Compound & Symmetry & Case & Theory & Result \\
\hline
NaZr$_2$N$_3$ & P-3m1 & - & r2SCAN & formation energy -1.60 eV per atom \\
NaAu2Zn3 & P6/mmm & - & r2SCAN & volume 18.1 Å³ per atom \\
Rb2HgTe2 & Ibam & - & PBE & formation energy -0.77 eV per atom \\
ordered Ge$_{0.5}$Si$_{0.5}$H & P2$_1$3 & start: r²SCAN & GW (G0W0 from r²SCAN) & theoretical band gap 4.16 eV \\
MoSiO$_5$ & Cc & - & r2SCAN & formation energy -2.41 eV per atom \\
ordered Cs$_{1.5}$Li$_{1.5}$As & R-3m & - & r2SCAN & density 3.45 g/cm³; energy above competing phases 19 meV/atom; cohesive energy 2.19 eV/atom \\
Sr$_4$Mn$_3$O$_9$ & Imm2 & - & HSE06 & band gap by HSE06 2.91 eV \\
Li$_2$CuGaP$_2$ & P-4m2 & - & G0W0 from r²SCAN & theoretical excess of the least direct gap over the band gap by G0W0, before the exciton 0.06 eV \\
Li$_2$CrCl$_4$ & Cmmm & - & r²SCAN+U & density 2.47 g/cm³; energy above competing phases 16 meV/atom \\
HgCd$_2$ & P-3m1 & NM calculation & r2SCAN & volume 23.0 Å³ per atom \\
BaSrIrH5 & P-4m2 & - & HSE06 & theoretical band gap 1.02 eV \\
La$_2$Pt$_3$Bi & R-3m & - & PBE & volume 22.5 Å³ per atom \\
CsCr$_3$S$_5$ & C2/m & - & PBE & largest atomic moment 2.66 μB; magnetisation 0.00 T; lead of parallel spins over the best other order -39 meV per magnetic atom \\
Ca$_3$Pb & Pm-3m & - & r2SCAN & formation energy -0.48 eV per atom \\
Rb$_2$HfO$_3$ & C2/m & - & DD-r²SCANH with spin-orbit coupling & excess of the least direct gap over the band gap by DD-r2SCANH 0.00 eV \\
SrLaN$_2$ & C2/m & - & r2SCAN & formation energy -1.06 eV per atom \\